- rhombohedral Sn2Ge3SeTe4(11-20) (R3m), film thickness 4.3 Å: MACE-MPA-0 (machine-learned potential) surface energy 0.15 J/m^2
- tetragonal Mg4MnPd5(110) (P4/mmm), film thickness 6.4 Å: DFT-PBEsol (remark: not the ground state) surface energy 1.40 J/m^2
- orthorhombic SrCaPdGa(110) (Amm2), film thickness 10.7 Å: hybrid DFT (HSE06) (remark: doubtful: it includes the strain energy of another functional's geometry) surface energy 0.66 J/m^2
- MgZn2-type CeOs2(10-10), film thickness 9.2 Å: DFT (r2SCAN) surface energy 2.19 J/m^2
- tetragonal MgTaN2(101) (I41/amd), film thickness 11.5 Å: MS-B86bl (remark: doubtful: it includes the strain energy of another functional's geometry) surface energy 2.17 J/m^2
- orthorhombic BaAuGa2(001) (Cmcm), film thickness 3.6 Å: DFT (r2SCAN) surface energy 0.82 J/m^2
- In3Al2P3Sb2 (Cm), (010) surface, 6.3 Å film: hybrid DFT (HSE06) surface energy 0.63 J/m^2
- tetragonal HgZn2Te3(100) (I-4m2), film thickness 6.6 Å: PET-MAD-S 1.6 (machine-learned potential) surface energy 0.32 J/m^2
- orthorhombic Pd3Ag2Sn(010) (Cmmm), film thickness 6.1 Å: r2SCAN+SOC surface energy 1.26 J/m^2
- tetragonal NiAu(001) (P4/nmm), film thickness 13.9 Å: optPBE-vdW (remark: doubtful: it includes the strain energy of another functional's geometry) surface energy 0.93 J/m^2
- L10 NiFe(110), film thickness 8.7 Å: optB86b-vdW (remark: doubtful: it includes the strain energy of another functional's geometry) surface energy 2.76 J/m^2
- monoclinic ZrPdGe(010) (P21/m), film thickness 3.9 Å: DFT (r2SCAN) surface energy 1.85 J/m^2
- monoclinic NiV2S4(001) (C2/m), film thickness 5.2 Å: HSEsol (remark: doubtful: it includes the strain energy of another functional's geometry) surface energy 1.67 J/m^2
- tetragonal Sr2AgZn(110) (P4/mmm), film thickness 10.9 Å: r2SCAN+SOC surface energy 0.57 J/m^2
- monoclinic AgZnInSe3(010) (Cm), film thickness 8.3 Å: optB88-vdW (remark: doubtful: it includes the strain energy of another functional's geometry) surface energy 0.41 J/m^2
- cubic YPtPdIn(110) (F-43m), film thickness 9.5 Å: r2SCAN+SOC surface energy 1.06 J/m^2
- hexagonal YPtNi(10-10) (P-62m), film thickness 5.9 Å: hybrid DFT (HSE06) (remark: doubtful: it includes the strain energy of another functional's geometry) surface energy 1.65 J/m^2
- Sb3Te2 (R-3m), (11-20) surface, 10.5 Å film: vdW-DF-C09 (remark: doubtful: it includes the strain energy of another functional's geometry) surface energy 0.64 J/m^2
- tetragonal Ge2C(110) (I41/amd), film thickness 3.7 Å: DFT-PBEsol surface energy 1.54 J/m^2
- In4SbSe3 (I4/mmm), (100) surface, 14.7 Å film: hybrid DFT (HSE06) (remark: doubtful: it includes the strain energy of another functional's geometry) surface energy 0.25 J/m^2
- BaCuZn2 (R-3m), (11-20) surface, 6.4 Å film: PET-OMAD-S (machine-learned potential) surface energy 0.72 J/m^2
- orthorhombic Ti2VSi3(010) (Amm2), film thickness 5.6 Å: HISS (remark: doubtful: it includes the strain energy of another functional's geometry) surface energy 2.37 J/m^2
- orthorhombic BaHOCl(010) (Pnma), film thickness 11.9 Å: PET-OMAD-S (machine-learned potential) surface energy 0.26 J/m^2
- trigonal Ta2W(11-20) (P-3m1), film thickness 9.1 Å: TM (remark: doubtful: it includes the strain energy of another functional's geometry) surface energy 3.14 J/m^2